Li2MgSSe3Zr in Pm, No. 6 by HSE06 (remark: doubtful: it includes the strain energy of another functional's geometry) -> mixing enthalpy with respect to P2/m Li2MgZrSe4 and P2/m Li2MgZrS4 10.94 meV/atom
Li2MgS2Se2Zr in P2/m, No. 10 by HSE06 (remark: doubtful: it includes the strain energy of another functional's geometry) -> mixing enthalpy with respect to P2/m Li2MgZrSe4 and P2/m Li2MgZrS4 20.40 meV/atom